Simulation summary

alpha-quartz SiO2 (P3221), Cd on Si's site, charge +2, spin 2, about C2 symmetry, nucleus: O with 2 Si at 1.59 to 1.63 Å, 2.49 Å from the atom with the most spin, mean of 2 alike; HSE06 (remark: a lower, rearranged state exists; the ground state is unsure); a_iso(¹⁷O): -2.11 MHz; electron–nuclear dipolar coupling constant T for ¹⁷O (A∥ = A_iso + 2T): -3.10 MHz; ¹⁷O NQCC: -4.49 MHz; asymmetry parameter of the electric-field-gradient (EFG) tensor: 0.19; spin-up minus spin-down electron count in the atom's Voronoi cell: 0.065 electrons; PAW-sphere s spin population of the atom: 0.002 electrons
magnesia, complex formed by a Mg vacancy defect and a Li substitutional on Mg, charge -1, spin 1, about C2v symmetry, nucleus: O with 5 Mg at 2.02 to 2.07 Å, 3.06 Å from the atom with the most spin, mean of 2 alike; PBEsol on HSE06 geometries; a_iso(¹⁷O): -2.46 MHz; electron–nuclear dipolar coupling constant T for ¹⁷O (A∥ = A_iso + 2T): -6.93 MHz; ¹⁷O NQCC: 1.08 MHz; spin-up minus spin-down electron count in the atom's Voronoi cell: 0.107 electrons
monoclinic zirconium dioxide (P21/c), complex formed by an O interstitial and a Ge substitutional on Zr, charge +1, spin 1/2, about C1 symmetry, nucleus: O with 1 O at 1.32 Å and 2 Zr at 2.21 to 2.84 Å, part of the defect and with the most spin; DD-PBE0 on HSE06 geometries; a_iso(¹⁷O): -34.3 MHz; electron–nuclear dipolar coupling constant T for ¹⁷O (A∥ = A_iso + 2T): -80.8 MHz; spin-up minus spin-down electron count in the atom's Voronoi cell: 0.456 electrons
corundum (aluminum oxide), complex formed by a Zr substitutional on Al and a Cl substitutional on O, charge 0, spin 1, about C1 symmetry, nucleus: O with 3 Al at 1.82 to 1.95 Å and 1 Zr at 2.31 Å, 2.31 Å from the atom with the most spin; r2SCAN on HSE06 geometries (remark: the ground state is unsure; in a test radical the isotropic part was over 25% off the all-electron value); a_iso(¹⁷O): -10.9 MHz; electron–nuclear dipolar coupling constant T for ¹⁷O (A∥ = A_iso + 2T): -1.52 MHz